Calculated properties

compound	symmetry	case	functional	result	experiment
PtAlSi	Cmce	(111) surface	r²SCAN	work function φ 4.52 eV	-
Bi2Ge2O7	Fd-3m	-	r²SCAN	ρ_calc 8.55 g cm⁻³; energy above the lowest-energy combination of other phases 99 meV atom⁻¹; cohesive energy 4.46 eV/atom	-
rhombohedral Ag3BiS3	R3c	(01-12) slab	r²SCAN	surface energy γ 0.31 J/m2	-
Ruddlesden-Popper Sr3Fe2O6	I4/mmm	-	r²SCAN+U, quasi-harmonic to first order	r2SCAN+U mean linear CTE at 300 K 11.9 ppm/°C; r²SCAN+U average coefficient of linear thermal expansion between 300 and 1000 K 13.1 ppm/°C; Grüneisen γ (r²SCAN+U, 300 K) 1.68; r2SCAN+U thermal pressure coefficient at 300 K 4.18 MPa/K; thermal expansion coefficient along the a axis at 300 K (r2SCAN+U) 11.0 ppm/°C; α_b at 300 K from r2SCAN+U 11.0 ppm/°C	linear thermal expansion coefficient 20 10⁻⁶/K (Ruddlesden-Popper, 298 to 1173 K, oxygen-excess)